Computed values

| Compound | Theory | Remark | Thermochemical threshold E_th(0 K) [eV] |
|---|---|---|---|
| electron-induced heterolytic cleavage NI2 → NI⁺ + I⁻ in the gas phase | CCSD(T)//ωB97X-D3(BJ) | not checked against measurements | 7.93 |